Crystal  Symmetry  Functional  Remark  Result
VZr<sub>2</sub>Pt<sub>2</sub>S<sub>10</sub>  P-3m1  SCAN+rVV10  doubtful: it includes the strain energy of another functional's geometry  formation energy per atom -1.1 eV atom⁻¹
Nb<sub>6</sub>AlSnC<sub>2</sub>  Fm-3m  SOGGA  -  near-Fermi-level density of states (DOS, window half-width ≈ 0.2 eV) 1.438 states/eV per atom